First-principles data

[HSEsol] Hf₃Ru₂Ir (space group P4/mmm), (110)-oriented surface, t_film = 9.2 Å (remark: doubtful): electron work function = 4.49 eV
[DFT (PBEsol)] TaPd₂, (001) film, thickness ≈ 12 Å: electron work function = 5.20 eV